Simulation summary

formula, space group, method, remark, result
O9 P3 Sc1, "Cc, #9", r2SCAN meta-GGA, without LO-TO splitting, maximum zone-center phonon frequency (no LO-TO splitting) 1336 cm-1
Al2SnO5, Pnnm, HSE06 hybrid DFT, -, calculated direct band gap 4.37 eV